First-principles data

Compound & System & Method & Remark & Isotropic ¹⁴N hyperfine coupling a [MHz] & Axial ¹⁴N hyperfine coupling b (A∥ = a + 2b) [MHz] \\
\hline
2H-aluminum nitride & Li atom occupying an Al lattice site next to a N vacancy, charge +2, spin 1/2, about Cs symmetry, nucleus: N with 4 Al at 1.87 to 1.90 Å, 2.91 Å from the atom with the most spin & r2SCAN on HSE06 geometries & in a test radical the isotropic part was over 25% off the all-electron value & 3.24 & 2.60 \\